Computed values

Within HISS, H_i in the interfacial region of SiO2 on Si(111) (9.0 Å deep in the Si from interface 2, bonds to 2 Si at charge +1 vs. 1 Si at charge -1) (remark: one site in one model; a metastable level in HSE06; the same calculation in HSE06 missed its lab check) is found to have an E(+1/0) − EV, with EV of Si of 1.20 eV and an E(0/-1) − EV, with EV of Si of 0.97 eV.